[r²SCAN] Th4CN3 in Pm-3m: plasma frequency anisotropy ω_p,mid/ω_p,max along the principal axes = 1, solar absorption efficiency of a flat surface = 45 %, visible light transmittance of a film 10 nm thick = 68 %, plasmonic figure of merit −ε′/ε″ at 633 nm = 0.37, R(633 nm) = 40 %, absolute reflectance anisotropy between polarizations at 633 nm = 0 points
[GGA-PBEsol] TiVTc4 in P4/mmm, (116) surface: vacuum work function = 4.22 eV
[HSE] In3AsSe6 in P-1: computed minimum vertical gap between the valence and conduction bands = 1.95 eV
[Boltzmann equation in r²SCAN] tetragonal Mn2O6Ti in No. 136, temperature: 300: average phonon linewidth-to-frequency ratio at 300 K from the Boltzmann transport equation with r2SCAN = 1.54 %, off-diagonal fraction κ_OD/κ_L at 300 K (BTE, r2SCAN) = 3.92 %